## CsLa2CuS4 (Cmcm)
r²SCAN+rVV10 results
E_hull: 0.0 meV/atom
energy of cohesion: 5.18 eV atom⁻¹
density ρ: 4.65 g cm⁻³

## VCr4Al (F-43m)
HSE06 results
calculated bandgap energy: 0.00 eV

## TiNbSb (Pnma)
r2SCAN results
5p orbital population per Sb atom (occupied states): 3.6
occupied Sb 5p band center relative to the Fermi level: -4.15 eV

## Gd2NpN4 (Pbam)
r2SCAN results
volume per atom: 14.4 Å3/atom

## Y4SiSb2 (I-42d)
r²SCAN+rVV10 results
5p orbital population per Sb atom (occupied states): 3.8
occupied Sb 5p band center relative to the Fermi level: -3.08 eV

## Ti2Ni2In (P42/mnm)
r2SCAN results
imaginary part of the interband dielectric function at 0.5 eV: 43
imaginary part of the interband dielectric function at 0.75 eV: 39
imaginary part of the interband dielectric function at 1 eV: 38
imaginary part of the interband dielectric function at 1.25 eV: 35
imaginary part of the interband dielectric function at 1.5 eV: 32
imaginary part of the interband dielectric function at 2 eV: 27

## Li2TaNbO6 (R3)
r2SCAN results
electron effective mass in the ab plane: 2.5 m0
electron effective mass me* along the c direction: 1.2 m0

## BaTi8O16 (I-4)
r²SCAN+U shifted to the HSE06 gap results
refractive index extrapolated to infinite wavelength: 2.39
high-frequency dielectric constant: 5.73
n(589 nm): 1.96
long-wavelength birefringence: 0.335
birefringence Δn at 589 nm: 0.209
E_onset (direct absorption, α = 1/μm): 1.28 eV

## C12H12CuN4O4 (C2/c)
r²SCAN+rVV10 results
2p orbital population per N atom (occupied states): 3.9
DOS-weighted average of E − E_VBM over occupied N 2p states: -5.58 eV
1s orbital population per H atom (occupied states): 0.6
DOS-weighted average of E − E_VBM over occupied H 1s states: -6.96 eV

## Fe2Rh5Ir2 (P-1), Mössbauer hyperfine parameters of 193Ir
r2SCAN results
Ir isomer shift relative to Ir metal: 0.70 mm/s

## AgZnF3 (P4/mbm)
r2SCAN results
average QTAIM atomic volume of Ag: 18.1 Å³
average QTAIM atomic volume of Zn: 8.2 Å³
average QTAIM atomic volume of F: 11.9 Å³

## CoMnO4 (C2/c)
r²SCAN+U results
maximum spin moment within an atomic sphere: 2.64 Bohr magnetons
energy change from the most favourable altermagnetic order to the most favourable competing order: -4.4 meV per magnetic atom

## MnNi5 (Cmmm)
r2SCAN results
ε′(633 nm): -7.9
imaginary relative permittivity (2nk) at 633 nm: 26

## KCmNb6Cl18 (R3)
r²SCAN+rVV10 results
E_hull: 0.0 meV/atom
energy of cohesion: 4.50 eV atom⁻¹
density ρ: 3.89 g cm⁻³
total magnetization: 7 μB per formula unit
spin-orbit-corrected formation energy per atom: -1.830 eV atom⁻¹

## CsIF8 (P4/nmm)
HSE06 results
calculated bandgap energy: 4.07 eV

## FeH2P3O10 (P21/c)
r²SCAN+U results
average QTAIM atomic volume of Fe: 7.4 Å³
average QTAIM atomic volume of H: 1.6 Å³
average QTAIM atomic volume of P: 2.8 Å³
average QTAIM atomic volume of O: 16.3 Å³

## K2Y2UTe6 (C2/m)
HSE06 results
calculated smallest direct band-gap energy Eg,dir: 1.77 eV

## HgInSBr (P3m1)
r²SCAN+rVV10 results
DOS-weighted average of E − E_VBM over occupied S 3p states: -2.58 eV
4p orbital population per Br atom (occupied states): 5.6
DOS-weighted average of E − E_VBM over occupied Br 4p states: -2.05 eV

## RbK2YI6 (R3)
r²SCAN+rVV10 results
average Rb Bader charge: 0.83 e
average K Bader charge: 0.84 e
average Y Bader charge: 2.00 e
average I Bader charge: -0.75 e

## InTi4S8 (R-3m)
r2SCAN results
bulk modulus: 32 GPa

## KHg(CN)2I (Cmcm)
r²SCAN+rVV10 results
electric field gradient Vzz at N: -8.76 ×10²¹ V/m²
quadrupole asymmetry parameter for nitrogen: 0.01
magnitude of CQ(N): 4.33 MHz
maximum nitrogen nuclear quadrupole resonance (NQR) frequency: 3.25 MHz
electric field gradient Vzz at I: -10.9 ×10²¹ V/m²
quadrupole asymmetry parameter for iodine: 0.51

## FeCo2Ir (P4/mmm)
r2SCAN results
400–700 nm absorption cross section per volume of a sphere in water in the small-particle limit: 12 μm²/μm³
700–1350 nm absorption cross section per volume of a sphere in water in the small-particle limit: 5.0 μm²/μm³

## Cs2CdZn2S4 (C2/m)
r²SCAN + spin-orbit coupling results
r²SCAN energy gap with spin-orbit interaction: 2.69 eV

## In5Br4Cl (R-3m)
r²SCAN+rVV10 results
formation energy: -0.71 eV atom⁻¹